La2O2S [Pnnm]; HSE06+BSE; refractive index at 589 nm with excitons 2.471 [observed: La2O2S (P-3m1): refractive index = 2.21]
zirconium cobalt silicide Zr2CoSi2 [C2/m]; optB86b-vdW; density of states within about 0.2 eV of the Fermi level 0.720 states/eV per atom
PdF3 [R-3c], +5.4% shear strain between [1-100] and [11-20]; r2SCAN+SOC; density of states within about 0.2 eV of the Fermi level 0.546 states/eV per atom
B3GaN4 [P3m1]; r2SCAN meta-GGA; density 4.575 g/cm³; mean distance to the nearest neighbour 1.583 Å; lattice constant a 2.707 Å; lattice constant c 9.049 Å; mean distance from the N site to its first shell of neighbours 1.623 Å
Sn3GeC2Pb2 [R3m]; r2SCAN meta-GGA; density of states within about 0.4 eV of the Fermi level 0.309 states/eV per atom; highest zone-centre vibration of the computed cell 717.5 cm⁻¹
intermetallic Sc3Bi2 [R-3m]; HSE06 hybrid DFT; calculated band gap 0.00 eV
Sr4As2ClBr [P2/m], -1% equibiaxial strain in (100); DFT (PBEsol) (remark: doubtful); static permittivity 14.2
magnesium lanthanum silver fluoride Mg2LaAgF8 [I4/mmm]; r2SCAN meta-GGA; static permittivity 14.0
TlCl2Br [Cm]; r2SCAN meta-GGA (remark: doubtful); hole mass (harmonic mean over directions) 2.599 m_e
strontium lead oxide SrPbO2 [Pmmn]; DFT (PBEsol); volume 20.9 Å³ per atom
gold indium oxide Au2InO4 [I4_1/a]; optB88-vdW; density of states within about 0.4 eV of the Fermi level 0.474 states/eV per atom
titanium zinc carbide Ti6Zn2C [P4/mmm]; HISS; volume 14.9 Å³ per atom
CdZn3Si2O8 [R-3m]; PET-OMAD-S (machine-learned potential); elastic constant C44 55.97 GPa; Poisson's ratio (Hill average) 0.346; longitudinal speed of sound in a polycrystal 6.931 km/s; transverse speed of sound in a polycrystal 3.367 km/s; elastic Debye temperature 518.9 K
intermetallic CoCuAg8 [Cmmm]; EAM (force field) (remark: not the ground state); shear modulus (Hill average) 35.88 GPa; Young's modulus (Hill average) 97.29 GPa; Poisson's ratio (Hill average) 0.356; longitudinal speed of sound in a polycrystal 3.971 km/s; transverse speed of sound in a polycrystal 1.879 km/s; elastic Debye temperature 249.3 K
Rb2Na2SeTe [P4mm]; DFT-LDA; lowest optical phonon at the zone centre (negative if imaginary) 54.25 cm⁻¹
GeSi13 [R3m]; DFT-LDA; mean electron mass 0.26 electron masses
W3Ta [P4/mmm]; TM; energy of formation -0.08 eV per atom
Cs3GaF6 [P-1]; PET-MAD-S 1.6+D3(BJ) (machine-learned potential); energy of formation -3.09 eV per atom
intermetallic YPd [Cmcm], -1.2% uniaxial deformation along [010]; MACE-MPA-0 (machine-learned potential); lowest optical phonon at the zone centre (negative if imaginary) 89.16 cm⁻¹
Nb4Ni4SiGe3 [I4mm], +1.5% uniaxial strain along [110]; MN15-L; density of states within about 0.4 eV of the Fermi level 0.705 states/eV per atom
Fr3Cs3H2Br4 [C2/m]; r2SCAN meta-GGA (remark: doubtful); hole mass (harmonic mean over directions) 9.136 m_e
AuAsO2 [P2_1/m], -1.6% equibiaxial strain in (001); DFT (PBEsol); calculated smallest direct gap 1.691 eV
Cs2CdH4 [I4/mmm]; DFT (PBEsol); mean electron mass 0.33 electron masses
ordered Mo0.5W0.5N [P-6m2]; vdW-DF3-opt1 (remark: doubtful: it includes the strain energy of another functional's geometry); energy of formation -0.18 eV per atom
intermetallic SrNi2Cu3 [P6/mmm]; WC; energy of formation -0.04 eV per atom
CsCl-type RuSi [Pm-3m], -2.4% uniaxial deformation along [111]; r2SCAN meta-GGA (remark: without LO-TO splitting); top optical phonon 299 cm⁻¹
Pb3Se2Te [C2/c]; HSE06 hybrid DFT; calculated band gap 0.93 eV
magnesium zinc tungsten nitride MgZn2WN4 [I-42m]; DFT (PBEsol); lowest optical phonon at the zone centre (negative if imaginary) 149.0 cm⁻¹; mean electronic relative permittivity 6.423; mean lattice thermal conductivity at 300 K 36.36 W/(m K); lattice thermal conductivity across the c axis at 300 K 35.36 W/(m K); lattice thermal conductivity along the c axis at 300 K 38.34 W/(m K); mean lattice thermal conductivity at 300 K with a single isotope of each element 38.09 W/(m K)
Ti2Pt2Ni2InAl [P-4m2], -0.5% uniaxial strain along [001]; r2SCAN+rVV10; volume 14.5 Å³ per atom
intermetallic RhSn2 [I4/mcm], -1% equibiaxial strain in (001); r2SCAN meta-GGA (remark: without LO-TO splitting); top optical phonon 226 cm⁻¹
ZnO [P3m1]; r2SCAN meta-GGA; density 5.725 g/cm³; mean distance to the nearest neighbour 1.971 Å; lattice constant a 3.226 Å; lattice constant c 20.95 Å; mean distance from the O site to its 4 nearest neighbours 1.972 Å [observed: ZnO (P63mc): density = 5.6 g/cm³ (pigment)]
tin lead silicide Sn2PbSi [P-6m2], -1% uniaxial deformation along [0001]; DFT (PBEsol); volume 31.9 Å³ per atom